crystal  case  method  remark  result
clean GaN(101̄0)  Cl atom (bonded to Ta) of intact adsorbed TaCl5, adsorbed at an areal density of 1.01/nm²  HSE06 ΔSCF on r2SCAN+rVV10 geometries  not checked against measurements; partly dissociated, with a bond stretched by over 18%  Cl 2p3/2 binding energy shift with respect to the mean Cl bonded to Ta in the free TaCl₅ molecule (5 atoms) -2.72 eV
clean monoclinic HfO₂(1̄11) surface  Cl atom (bonded to Mo, and to Hf of the surface; Cl-Mo 2.60 Å, Cl-surface Hf 2.65 Å) of intact adsorbed MoOCl4, adsorbed at an areal density of 0.76/nm²  PBEsol ΔSCF on r2SCAN+rVV10 geometries  not checked against measurements  Cl 2p3/2 binding energy minus that of Cl bonded to Mo in gaseous MoOCl₄ -2.02 eV
bare amorphous Al2O3  Cl atom (in Cl3Zr; bonded to Zr, and to Al of the surface) of reacted ZrCl4 (split into Cl3Zr (on Al and O) and Cl (on Al)), coverage 0.90 per nm²  HSE06 ΔSCF on r2SCAN+rVV10 geometries  not checked against measurements; one small patch, and a learned potential made the glass; other products may be lower  Cl 2p3/2 binding energy minus that of Cl bonded to Zr in gaseous ZrCl₄ 0.08 eV
clean Al(111)  Cl atom (in Cl5Si2; bonded to Si, and to Al of the surface) of reacted Si2Cl6 (split into Cl5Si2 (on Al) and Cl (on Al)), adsorbed at an areal density of 0.91/nm²  r2SCAN ΔSCF on r2SCAN+rVV10 geometries  not checked against measurements; other products may be lower  ΔBE(Cl 2p3/2) vs. Cl bonded to Si in Si₂Cl₆(g) (adsorbate-free surface work function Φ added) -2.98 eV; Cl 2p3/2 BE shift, initial-state part (adsorbate-free surface WF added, reference: Cl bonded to Si in gas-phase Si₂Cl₆) -0.43 eV; electronic relaxation part of the work-function-corrected chlorine 2p3/2 XPS shift vs. Cl attached to Si in Si₂Cl₆ vapour (Φ of the adsorbate-free surface added) -2.55 eV
α-cristobalite SiO2(101) with 2.4 OSiMe3 and 2.4 OH per nm²  Cl atom (in Cl2OS; bonded to S; Cl-S 2.43 Å) of reacted SOCl2 (turned into CH3Cl2OS (with CH3 from the slab, on Si)), coverage 0.61 per nm²  r2SCAN ΔSCF on r2SCAN+rVV10 geometries  not checked against measurements; one of several forms of this termination; other products may be lower  Cl 2p3/2 binding energy minus that of Cl bonded to S in gaseous SOCl₂ -4.45 eV; Cl 2p3/2 CLS in the initial-state approximation, relative to Cl bonded to S in isolated SOCl₂ molecules -3.45 eV; final-state component ΔE_final of the Cl 2p3/2 shift from Cl bonded to S in SOCl₂ gas -1.00 eV
bare Pt(111)  Cl atom (in Cl3Si; bonded to Si; one of 2 alike) of reacted SiHCl3 (split into Cl3Si (on Pt) and H (on Pt)), coverage 0.94 per nm²  PBEsol ΔSCF on r2SCAN+rVV10 geometries  not checked against measurements; other products may be lower  ΔBE(Cl 2p3/2) vs. Cl bonded to Si in SiHCl₃(g) (adsorbate-free surface work function Φ added) -1.99 eV
hydroxylated anatase TiO₂(001) surface (4.7 terminal OH/nm²)  Cl atom (in ClH2Si; bonded to Si) of the adsorbed product of the step O-H* + SiH2Cl2 → O-SiH2Cl* + HCl, adsorbed at an areal density of 0.78/nm²  PBEsol ΔSCF on r2SCAN+rVV10 geometries  not checked against measurements; the real surface's full reconstruction is left out; the product may have lower forms  Cl 2p3/2 binding energy minus that of Cl bonded to Si in gaseous SiH₂Cl₂ -1.39 eV
Ru(0001) with a quarter monolayer of atomic oxygen adsorbed at hcp hollows in a (2×2) arrangement  Cl atom (bonded to Ta, and to 2 Ru of the surface) of intact adsorbed TaCl5, adsorbed at an areal density of 0.99/nm²  RPBE ΔSCF on r2SCAN+rVV10 geometries  not checked against measurements  ΔE_B(Cl 2p3/2) + Φ(adsorbate-free surface), relative to the average over 5 Cl bonded to Ta in gaseous TaCl₅ -1.95 eV
(2×2) phase of fcc-site O on Ir(111) at 1/4 ML coverage  Cl atom (bonded to Nb; Cl-Nb 2.34 Å) of intact adsorbed NbCl5, adsorbed at an areal density of 0.98/nm²  PBEsol ΔSCF on r2SCAN+rVV10 geometries  not checked against measurements; partly dissociated, with a bond stretched by over 18%; at best metastable, as a reacted form is lower; a bond of the surface opens  ΔE_B(Cl 2p3/2) + Φ(adsorbate-free surface), relative to the average over 5 Cl bonded to Nb in gaseous NbCl₅ -2.69 eV
bare bixbyite In2O3(111)  Cl atom (in Cl3Ti; bonded to Ti, and to In of the surface) of reacted TiCl4 (split into Cl3Ti (on In and O) and Cl (on In)), coverage 0.56 per nm²  r2SCAN ΔSCF on r2SCAN+rVV10 geometries  not checked against measurements; other products may be lower  Cl 2p3/2 binding energy minus that of Cl bonded to Ti in gaseous TiCl₄ -2.19 eV; Cl 2p3/2 CLS in the initial-state approximation, relative to Cl bonded to Ti in isolated TiCl₄ molecules -0.98 eV; final-state component ΔE_final of the Cl 2p3/2 shift from Cl bonded to Ti in TiCl₄ gas -1.21 eV
(2×1)-reconstructed Si(100) surface with one Si–OH and one Si–H per dimer, all Si–OH on the same side of the row  Cl atom (bonded to Si of the surface) of reacted GeCl4 (split into Cl3Ge (on Si) and Cl (on Si)), adsorbed at an areal density of 0.85/nm²  HSE06 ΔSCF on r2SCAN+rVV10 geometries  not checked against measurements; the surface is metastable, as it has a lower form; includes a rearrangement of the slab; other products may be lower  Cl 2p3/2 binding energy minus that of Cl bonded to Ge in gaseous GeCl₄ -2.83 eV
clean (010)-oriented NiSi surface (Pnma convention, b shorter than a and c)  Cl atom (bonded to Ge) of intact adsorbed GeCl4, adsorbed at an areal density of 0.89/nm²  PBEsol ΔSCF on r2SCAN+rVV10 geometries  not checked against measurements; the thin slab distorts; the surface is metastable, as it has a lower form; partly dissociated, with a bond stretched by over 18%; at best metastable, as a reacted form is lower; a charge-transfer final state, so the main line may lie higher  ΔBE(Cl 2p3/2) vs. Cl bonded to Ge in GeCl₄(g) (adsorbate-free surface work function Φ added) -3.13 eV